First-principles data

Formula & Space group & Case & Method & Result \\
\hline
SSe5TiZr2 & Cm & - & DFT-LDA & density of states within about 0.2 eV of the Fermi energy 0.180 states/eV per atom \\
CaCl4Sn & C2/m & on the lattice of CaSnBr4 & HSE06 hybrid DFT & calculated minimum vertical band gap 4.086 eV \\
PTeY2 & C2/m & - & r2SCAN meta-GGA & cell volume per atom 26.0 A^3/atom \\
As4Hf3 & I-43d & - & r2SCAN meta-GGA & calculated energy gap 0.00 eV \\